Computed values

Crystal, Space group, Case, Theory, Result
SiC3, Pmm2, -, PBE0@PBE, calculated bandgap 2.1 eV
Na3As-type rubidium arsenide, P63/mmc, biaxially strained by +1% in the (0001) plane, MACE-MPA-0 (machine-learned potential), softest optical mode frequency at q = 0 (negative if unstable) 34.56 cm⁻¹
CPb3, Pm, -1.2% uniaxial strain along [100], PBEsol, cell volume per atom 28 A^3/atom
tetragonal Ag-Cu-Al compound Ag2CuAl2, I4/mmm, -, PBEsol, cell volume per atom 15 A^3/atom